With vdW-DF2, we obtain for EtCOOH adsorbed on W(110), with half a layer of O in threefold hollows (2×1) (coverage 0.88 per nm², intact) a shortest bond from adsorbate O to surface W of 2.30 Å.